Q: What does PET-OMAD-S+D3(BJ) (machine-learned potential) give for W$_{2}$S$_{3}$Se (space group #156) (+3% [11-20] uniaxial strain)?
A: The volume is 17.4 Å³ per atom.